- orthorhombic HfScV₂Al₄Sb₄ (space group C222), 1 + 1 superlattice: DFT-PBEsol mean atomic volume 18.5 Å³ per atom
- tetragonal ordered Al₀.₅Ga₀.₅P (space group P4̄m2), 3 + 3 superlattice: PET-MAD-S 1.6 (machine-learned potential) mean atomic volume 20.4 Å³ per atom